First-principles data

crystal & case & theory & remark & result \\
\hline
the intermediate in the aqueous cleavage of the Ge-Ge bond of GeH2(GeH3)-GeH3 (a cluster model of germanium) by OH⁻ with N(CH3)4⁺ & 3 further explicit waters, etchant at 1 mol/L, its parts already together, direct path with no adduct; at this point: with the bond broken and a new group on the center & B3LYP-D4/C-PCM & - & Ge(central)–Ge(leaving) bond length 4.400 angstrom; length of the new Ge-O bond 1.838 angstrom; angle between the newly formed bond and the leaving-group bond 44 degrees \\
clean Pt(111) & etch step CHF3(g) → CHF2 (on 1 Pt) + F (on 1 Pt) (CHF3 breaking its C-F bond), A = 1.07 nm² per surface cell & rev-vdW-DF2//r2SCAN+rVV10 & not checked against measurements; its electronic state is in doubt & E$_{ads}$ before reaction (negative = bound) -0.18 eV; product energy with respect to the separated reactants 0.38 eV \\